Q: What does B2GP-PLYP-D3(BJ)//ωB97X-D3(BJ) give for the gas-phase bond fission of NbFCl4 yielding NbFCl3 + Cl (remark: not checked against measurements)?
A: The bond dissociation energy at 0 K is 3.17 eV.

Task: estimate the r2SCAN-D4//ωB97X-D3(BJ) result for the gas-phase dissociation Ta(O)Me → TaO + CH3 (remark: not checked against measurements).
Answer: bond dissociation energy at 0 K 2.72 eV

Q: What does ωB97M-V//ωB97X-D3(BJ) give for the gas-phase bond fission of SnHF yielding SnH + F (remark: not checked against measurements)?
A: The bond dissociation energy at 0 K is 4.92 eV.

Q: What does B2GP-PLYP-D3(BJ)//ωB97X-D3(BJ) give for the gas-phase bond fission of WOF4 yielding WF4 + O (remark: not checked against measurements)?
A: The bond dissociation energy at 0 K is 7.33 eV.

Task: estimate the B2GP-PLYP-D3(BJ)//ωB97X-D3(BJ) result for the dissociation of gaseous TeO2(OH) into TeO2 and OH (remark: not checked against measurements).
Answer: bond dissociation energy at 0 K 1.28 eV

Q: What does B2GP-PLYP-D3(BJ)//ωB97X-D3(BJ) give for the gas-phase dissociation AlCl(SMe) → Al(SMe) + Cl (remark: not checked against measurements)?
A: The bond dissociation energy at 0 K is 3.34 eV.

Q: What does PBE0-D3(BJ)//ωB97X-D3(BJ) give for the gas-phase dissociation InF(OH)2 → InF(OH) + OH (remark: not checked against measurements)?
A: The bond dissociation energy at 0 K is 3.31 eV.

Task: estimate the PBE0-D3(BJ)//ωB97X-D3(BJ) result for the gas-phase dissociation HfF4(CO) → HfF3(CO) + F (remark: not checked against measurements).
Answer: bond dissociation energy at 0 K 6.23 eV

Task: estimate the r2SCAN-D4//ωB97X-D3(BJ) result for the gas-phase dissociation GaEtCl2 → GaCl2 + C2H5 (remark: not checked against measurements).
Answer: bond dissociation energy at 0 K 2.77 eV

Task: estimate the ωB97M-V//ωB97X-D3(BJ) result for the gas-phase dissociation SnMe3(acac) → SnMe2(acac) + CH3 (acac: acetylacetonato) (remark: not checked against measurements).
Answer: bond dissociation energy at 0 K 2.85 eV

Task: estimate the ωB97M-V//ωB97X-D3(BJ) result for the gas-phase dissociation Ag(dmae) → Ag + dmae (dmae: 2-dimethylaminoethoxo) (remark: not checked against measurements).
Answer: bond dissociation energy at 0 K 2.28 eV

Q: What does B2GP-PLYP-D3(BJ)//ωB97X-D3(BJ) give for the gas-phase bond fission of C2H yielding C2 + H (parent molecule: ethynyl radical) (remark: not checked against measurements)?
A: The bond dissociation energy at 0 K is 4.86 eV.

Task: estimate the PBE0-D3(BJ)//ωB97X-D3(BJ) result for the gas-phase dissociation Sn(OH)(acac) → Sn(OH) + acac (acac: acetylacetonato) (remark: not checked against measurements).
Answer: bond dissociation energy at 0 K 3.84 eV

Q: What does ωB97M-V//ωB97X-D3(BJ) give for the gas-phase dissociation AcOtBu → CH3C(O)OC(CH3)2 + CH3 (parent molecule: tert-butyl acetate) (remark: not checked against measurements)?
A: The bond dissociation energy at 0 K is 3.75 eV.

Q: What does ωB97M-V//ωB97X-D3(BJ) give for the gas-phase dissociation Zn(O2CH) → Zn + O2CH (remark: not checked against measurements)?
A: The bond dissociation energy at 0 K is 2.16 eV.

Task: estimate the r2SCAN-D4//ωB97X-D3(BJ) result for the gas-phase bond fission of GeHI yielding GeH + I (remark: not checked against measurements).
Answer: bond dissociation energy at 0 K 2.88 eV

Task: estimate the CCSD(T)//ωB97X-D3(BJ) result for Si–NH3 bond cleavage in gas-phase Si(NH3) (remark: not checked against measurements).
Answer: bond dissociation energy at 0 K 0.92 eV

Task: estimate the ωB97M-V//ωB97X-D3(BJ) result for the gas-phase dissociation EtSH → CH3CH2S + H (parent molecule: ethanethiol) (remark: not checked against measurements).
Answer: bond dissociation energy at 0 K 3.67 eV

Task: estimate the B2GP-PLYP-D3(BJ)//ωB97X-D3(BJ) result for the gas-phase dissociation Zn(OH)(dmap) → Zn(dmap) + OH (dmap: 1-dimethylamino-2-propoxo) (remark: not checked against measurements).
Answer: bond dissociation energy at 0 K 4.33 eV

Task: estimate the CCSD(T)//ωB97X-D3(BJ) result for the gas-phase dissociation SiCl(OMe)2 → Si(OMe)2 + Cl (remark: not checked against measurements).
Answer: bond dissociation energy at 0 K 2.67 eV

Q: What does B2GP-PLYP-D3(BJ)//ωB97X-D3(BJ) give for OsBr → Os + Br (gas phase) (remark: not checked against measurements; includes a large, rough spin-orbit shift)?
A: The bond dissociation energy at 0 K is 3.02 eV.

Task: estimate the B2GP-PLYP-D3(BJ)//ωB97X-D3(BJ) result for the gas-phase bond fission of Zn(GeH3)Cl yielding Zn(GeH3) + Cl (remark: not checked against measurements).
Answer: bond dissociation energy at 0 K 4.48 eV

Task: estimate the ωB97M-V//ωB97X-D3(BJ) result for the gas-phase dissociation RuO2(OH)2 → RuO(OH)2 + O (remark: not checked against measurements; unsure, as CCSD(T) disagrees; a ground state's spin is unsure).
Answer: bond dissociation energy at 0 K 3.80 eV

Task: estimate the PBE0-D3(BJ)//ωB97X-D3(BJ) result for H atom loss from gas-phase CHF=CF to form C2F2 (parent molecule: 1,2-difluorovinyl radical) (remark: not checked against measurements).
Answer: bond dissociation energy at 0 K 2.79 eV